Computed values

[DD-PBE0 on HSE06 geometries] quartz (silica) (P3_221), Se at the O position, charge -1, spin 1/2, about C1 symmetry, nucleus: Si with 3 O at 1.67 to 1.69 Å and 1 Se at 2.43 Å, with the most spin (remark: this charge is never the stable one): net spin on the atom (in its Voronoi cell) = 0.483 electrons
[DD-PBE0 on HSE06 geometries] m-hafnia, P at the Hf position, charge 0, spin 1/2, about C1 symmetry, nucleus: Hf with 7 O at 2.03 to 2.23 Å, 3.44 Å from the atom with the most spin (remark: this charge is never the stable one): net spin on the atom (in its Voronoi cell) = 0.008 electrons
[PBEsol on HSE06 geometries] silicon-I, substitutional Sb atom neighboring a substitutional C atom, charge 0, spin 1/2, about C3v symmetry, nucleus: Si with 4 Si at 2.35 to 2.37 Å, 5.63 Å from the atom with the most spin, mean of 3 alike: net spin on the atom (in its Voronoi cell) = 0.010 electrons
[r2SCAN on HSE06 geometries] 4H-silicon carbide (P6_3mc), N at an interstitial site neighboring P at the Si position, 4H polytype, charge +1, spin 1/2, on the quasi-cubic site of Si, about C1 symmetry, nucleus: C with 1 P at 1.80 Å and 3 Si at 1.88 to 1.93 Å, 2.72 Å from the atom with the most spin: net spin on the atom (in its Voronoi cell) = 0.029 electrons
[r2SCAN on HSE06 geometries] beta-silicon nitride, Y at the Si position, charge -2, spin 1/2, about Cs symmetry, nucleus: Si with 4 N at 1.70 to 1.74 Å, 5.29 Å from the atom with the most spin, mean of 2 alike (remark: this charge is never the stable one): net spin on the atom (in its Voronoi cell) = 0.007 electrons